According to r2SCAN, Ge1 Pt2 Si1 Zr2 (space group R3m) has a conduction-band effective mass of 1.13 m₀.
At the PBEsol level, Hf1 O4 Zr1 (space group Cmmm) (+1.5% biaxial strain in the (100) plane) shows an energy relative to the unstrained structure of 9.248 meV per atom and a mean in-plane stress σ∥ (positive = tensile) of 7.859 GPa.
At the PBEsol level, LiLuC2O6 (space group R-3) shows a ΘD (elastic) of 396.3 K.
When unstrained SnSe2 (CdI2 type, P-3m1) is measured, the smallest direct gap is 1.97 eV (single crystal, 77 K, allowed direct transitions, optical absorption edge). At the AK13 level, 1T-SnSe2 (space group P-3m1) (+2% uniaxial strain along [0001], other dimensions held) shows a calculated smallest direct gap of 1.815 eV.